compound, case, theory, remark, result
a free-standing (110) film of 8 cation layers cut from tetragonal (P42/nmc) Hf0.5Zr0.5O2, "indexed on a 3.6 × 3.6 × 5.2 Å cell, Hf and Zr in alternate planes, with 2 H2O taken up on each face per 26 Å² cell", r2SCAN+rVV10, not checked against measurements; it may have no barrier to the lower form; only metastable, mean bond length of O bound to 4 cations (at the surface) 2.23 Å; mean Bader charge of O bound to 4 cations (at the surface) -1.33 e; mean bond length of OH bound to 2 cations (at the surface) 2.22 Å; mean Bader charge of OH bound to 2 cations (at the surface) -0.68 e
"freestanding (001)-oriented HfO2 thin film 6 cation layers thick, cut from the ferroelectric orthorhombic Pca2_1 phase", "bulk polarization along c, 1×2 supercell, F⁻ bound to the positive termination and F in place of O on the negative one, 1 of each per 52 Å² cell", r2SCAN+rVV10, not checked against measurements, mean bond length of O bound to 4 cations (at the polarization's negative face) 2.22 Å; mean Bader charge of O bound to 4 cations (at the polarization's negative face) -1.36 e